First-principles data

According to r2SCAN+U, the tungsten oxide WO2 (Fm-3m, cubic) has a wavenumber of the most intense Raman band of 625 cm⁻¹.
According to r²SCAN, SbO2F (Cc) has a wavenumber of the most intense Raman band of 276 cm⁻¹, an area % of the strongest Raman peak of 42, a Raman efficiency of the strongest peak of 220 ×10⁻⁹ per cm per sr, a combined scattering efficiency of all Raman-active modes of 520 ×10⁻⁹ per cm per sr and an average high-frequency dielectric constant ε_∞ of 3.59.